First-principles data

Compound & Space group & System & Theory & Remark & Result \\
\hline
amorphous multicomponent oxide with In, Ga and Zn cations in a mole ratio of 3:2:1 & - & Ga atom (bonded to 4 O; 3.27 Å from the defect) at interstitial H (charge -1; as H on metal; nearest metals In at 1.8 Å, In at 1.9 Å, Zn at 3.0 Å, In at 3.2 Å and Ga at 3.2 Å) & r²SCAN & such values missed their lab check; a learned potential made the glass; usually not the lowest form at this charge; includes a lasting rearrangement of the glass & ⁷¹Ga quadrupolar coupling constant C_Q 21.3 MHz; quadrupolar asymmetry parameter η$_Q$ 0.23 \\
gaseous CHFI2 & - & name: fluorodiiodomethane & binary-encounter-Bethe (BEB) theory on G0W0 levels//ωB97X-D3(BJ) & not checked against measurements & total electron-impact ionization cross section at 70 eV 13.6 Å²; total electron-impact ionization cross section at 100 eV 12.8 Å²; total electron-impact ionization cross section at 200 eV 9.79 Å²; total electron-impact ionization cross section at 500 eV 5.61 Å²; total electron-impact ionization cross section at 1000 eV 3.37 Å² \\
amorphous multicomponent oxide with In, Ga and Zn cations in a mole ratio of 3:1:1 & - & In atom (bonded to 5 O; 3.31 Å from the defect) at interstitial H (charge +1; as a hydroxyl; nearest metals In at 2.3 Å, In at 2.6 Å, In at 2.7 Å, In at 2.9 Å and In at 3.3 Å) & HSE06 on r²SCAN geometries & such values missed their lab check, which had only other elements; a learned potential made the glass; includes a lasting rearrangement of the glass & ¹¹⁵In quadrupolar coupling constant C_Q 346 MHz \\
anatase TiO2 with 3 B for Ti and 1 interstitial B in 12 formula units & - & lowest arrangement found, stress-free, space group P1, the ideal anatase cell's axes a ≤ b & GGA-PBEsol & not checked against measurements & unit cell parameter a 3.750 Å; unit-cell edge length b 3.788 Å; unit cell parameter c 9.830 Å; volume per formula unit 34.90 Å³; maximum lattice angle deviation from 90° 1.5 ° \\
elementary reaction SiH$_3$SiH$_2$SiH$_2$* → SiH$_2$SiH$_2$* + SiH$_3$* on the Sc–Si termination of ScSi(010) (indices for a cell with c < a < b) & - & - & harmonic transition-state theory on optB88-vdW//rev-vdW-DF2 & the same calculation in rev-vdW-DF2 missed its lab check on barriers & log10 of the reverse rate coefficient in s⁻¹ per surface site at 300 °C, for unit coverages of the reacting species 2.9 \\
h-boron nitride & No. 194 & H$_{i}$-Mg$_{B}$ pair, at the measured lattice, charge -1, spin 1/2, about Cs symmetry, nucleus: H with 1 N at 1.02 Å and 1 Mg at 2.07 Å, part of the defect, 4.12 Å from the atom with the most spin & r²SCAN on HSE06 geometries & this charge is never the stable one & isotropic component of the ¹H hyperfine tensor -2.36 MHz; ¹H dipolar hyperfine coupling T (A∥ = a$_{iso}$ + 2T) 2.25 MHz; site spin magnetisation (Voronoi-cell integration) 0.004 electrons \\
θ-TaN(0001), with a full layer of NH in the places of the next N & - & C atom (in C3H9Si; bonded to 3 H and Si; one of 3 alike) of the adsorbed product of the step N-H* + SiMe3(NMe2) → N-SiMe3* + HNMe2, coverage 1.12 per nm² & PBEsol ΔSCF on r²SCAN+rVV10 geometries & its lab check passed, but had no case like this; an idealized termination; the program warned about the relaxation's electronic state; the slab is probably too thin, so it may be 0.4 eV off; the product may have lower forms; the hole is probably overscreened in this small cell & C 1s BE (vs. E$_F$, one-point calibration to experiment) 284.64 eV \\
Sb atom dissolved interstitially in amorphous Si$_3$N$_4$ & - & defect charge -1, E$_F$ at mid-gap, mean over cells (lowest-energy site in each) & r²SCAN+rVV10 on r²SCAN geometries & not checked against measurements; a learned potential made the glass; the guest binds to a flaw of the glass in some cells & E$_{sol}$ (ref. bulk Sb) 3.08 eV; formation energy with μ_Sb set to the energy of an isolated Sb atom 0.29 eV \\
amorphous oxide of In and Zn in the atomic ratio 2:1 & - & O atom (bonded to 3 In and 1 Zn; 3.94 Å from the defect) at an O vacancy (charge 0; the missing O was bonded to 3 In; nearest metals In at 1.6 Å, In at 2.0 Å, In at 2.4 Å, Zn at 3.1 Å and In at 3.5 Å) & HSE06 on r²SCAN geometries & such values missed their lab check; a learned potential made the glass & NQCC C_Q for ¹⁷O 1.82 MHz \\
pristine GaSb(110) & - & etch step *SbH + HF(g) → F (on 1 Ga) + *SbH-H (HF splitting its H-F bond; once the site has reacted with 1 HF), 1.58 nm² surface cell & r²SCAN+rVV10 & not checked against measurements & energy of adsorption before reaction (negative = favourable) -0.72 eV; reaction energy from separated reactants to product -0.09 eV; ΔE of the same dissociation, separated reactants to lowest-energy product found, bonding not necessarily as in the equation -0.44 eV \\
HfN (hafnium nitride) & No. 225 & La in solid solution, element-rich limits at μ$_i$ = μ$_i$(pure element) or where a vacancy formation energy reaches zero, other compounds neglected & r²SCAN & this method missed its lab check & equilibrium activation energy for diffusion by the Hf vacancy mechanism, relative to its most stable site (Hf-rich limit) 5.31 eV; activation energy for Hf-vacancy-mediated diffusion at equilibrium under N-rich conditions, referenced to the most stable site 4.43 eV \\
Si(100)-(2×1) with Cl-saturated dimers (1 Cl on each dimer Si) & - & one impact of a neutral 75 eV Ar atom, polar angle 0°, aim 0.1 Å from highest Si, trajectory clearing Cl at 1.9 Å above the top by 0.75 Å and Si at the top by 0.10 Å, T$_{slab}$ = 0 K, depth origin at the host's highest atom, positive downward & r²SCAN molecular dynamics & one trajectory, not a mean & kinetic energy (KE) of the substrate atoms at a simulation time of 0.7 fs 0.00 eV; kinetic energy (KE) of the substrate atoms at a simulation time of 4.1 fs 0.00 eV; kinetic energy (KE) of the substrate atoms at a simulation time of 7.5 fs 0.01 eV; kinetic energy (KE) of the substrate atoms at a simulation time of 11 fs 0.22 eV; kinetic energy (KE) of the substrate atoms at a simulation time of 14.8 fs 4.36 eV; kinetic energy (KE) of the substrate atoms at a simulation time of 15.7 fs 7.45 eV \\
Zn2SnO4 & P4122 & interstitial Cu, with the pure elements as reservoirs & rev-vdW-DF2 with HSE06 band edges & a lower state may be missing; not checked against measurements & midgap formation energy 1.45 eV; q minimizing the formation energy E$_f$(q) at E$_F$ = E$_g$/2 above the VBM 1 e \\
added Cr atom in a-SiCN:H (H content 39 at.%) & - & net charge 0, mean of per-cell minimum-energy sites & HSE06 on r²SCAN geometries & not checked against measurements; the glass is a bond-switching model & formation energy with μ_Cr set to the energy of an isolated Cr atom -1.46 eV \\
H interstitial near the amorphous Y$_2$O$_3$/amorphous SiO$_2$ interface & - & 3.7 Å deep in the amorphous Y$_2$O$_3$ measured from interface #1, number of bonds: 1 to O for charge +1 e, 3 to Y for charge -1 e & HSE & one site in one model; its depth differs with its charge & total spin magnetization in charge state +1 0.00 μ_B; minimum bond length at the H atom (H–O bond), charge state +1 0.973 Å; Q(H) from IAO analysis, charge state +1 0.36 e \\
4H-SiC & P63mc & C on Si's site next to interstitial C, 4H polytype, charge -1, spin 1/2, on the quasi-cubic site of Si, about Cs symmetry, nucleus: C with 3 C at 1.43 to 1.58 Å, part of the defect, 1.43 Å from the atom with the most spin & r²SCAN on HSE06 geometries & - & site spin magnetisation (Voronoi-cell integration) -0.011 electrons \\
a-InGaZnO$_4$ with OH coverage of 6.9 nm⁻² & - & surface Ga atom (bonded to 3 O, and to N of the adsorbate; 1.1 Å below the adsorbate-free surface's top heavy atom) beside intact adsorbed SiH2(NEt2)2, at a coverage of 0.43/nm² & r²SCAN ΔSCF on r²SCAN+rVV10 geometries & its lab check passed, but had no case like this; one small patch, and a learned potential made the glass; the surface is metastable, as it has a lower form; its calibration, in a metal, may not carry over; at best metastable, as a reacted form is lower; a bond of the surface opens & Ga 2p3/2 core ionization energy (relative to the vacuum level of the surface with no adsorbate, calibrated using one experimental peak) 1122.22 eV \\
gas-phase abstraction WH2Cp2 + CF3 → WHCp2 + CHF3 & - & - & PBE0-D3(BJ)//ωB97X-D3(BJ) & the same calculation in ωB97M-V missed its lab check on activation energies; strong spin-orbit coupling is left out & activation enthalpy ΔH‡ at 298 K for the doublet pathway from isolated reactants -13.7 kJ mol⁻¹ \\
C atom in an interstitial position near the boundary between nitrided SiO$_2$ and 4H-SiC polar faces & - & 5.4 Å into the 4H-SiC from interface 2, the C face, (000-1), of 4H-SiC against nitrided SiO2, bonded to 1 C + 2 Si at charge +2, bonded to 4 Si at charge -2 & HSE & one site in one model; the defect moves or rebonds away from this site; its depth differs with its charge & total spin magnetization in charge state -2 0.00 μ_B; minimum bond length at the C atom (C–Si bond), charge state -2 1.793 Å; Q(C) from IAO analysis, charge state -2 -1.08 e \\
monoclinic hafnium oxide & No. 14 & V$_{O}$-Sr$_{Hf}$ pair, charge +1, spin 1/2, on the O site with 3 Hf at a mean 2.08 Å, about C1 symmetry, nucleus: Hf with 7 O at 2.04 to 2.26 Å, 2.21 Å from the atom with the most spin & r²SCAN on HSE06 geometries & this charge is never the stable one & site spin magnetisation (Voronoi-cell integration) -0.009 electrons \\
gas-phase reaction Ti(vinyl)(OMe)3 → Ti(OMe)3 + vinyl & - & - & a collision-limit estimate on r²SCAN-D4//PBE0-D3(BJ) & not checked against measurements & log10 of an upper bound on the high-pressure rate constant in s⁻¹ at 200 °C -10.4; log10 of an upper bound on the high-pressure rate constant in s⁻¹ at 300 °C -5.2; log10 of an upper bound on the high-pressure rate constant in s⁻¹ at 400 °C -1.5 \\
ZrN (zirconium nitride) & No. 225 & diffusion of interstitial chromium & r²SCAN & not checked against measurements & migration energy for three-dimensional diffusion 0.61 eV; transition-state solution energy of Cr, highest saddle, vs. elemental bulk Cr 8.39 eV \\
O diffusion along the coincidence interface of Ir(111) with Al-terminated α-Al2O3(0001) & - & matched at 3:1 surface cells, rotated by 30°, Al2O3 strained by -1.1% and -1.1% & RPBE & the same calculation in r2SCAN missed its lab check; an idealized interface; the cell's two interfaces act on each other across the thin layer & substitutional oxygen energy relative to the most stable oxygen state there 0.12 eV; relative energy of interstitial O, referenced to the most stable O state there 0.00 eV \\
reactant complex of the gas-phase insertion TaH3Cp2 + GeH2 → TaH2(GeH3)Cp2 & - & singlet spin state & PW6B95-D3(BJ)//ωB97X-D3(BJ) & not checked against measurements & enthalpy change from the free reactants at 298 K -100.4 kJ mol⁻¹ \\